Formula & Space group & Method & Net moment [μB/atom] \\
\hline
Y2MgHfS6 & P21/c & r²SCAN & 0.00 \\
NiAg7O2 & R-3m & r²SCAN & 0.08 \\
Cs2MnI6 & Fm-3m & r2SCAN+U+rVV10 & 0.34 \\
Cs2MnP2 & Ibam & PBE & 0.08 \\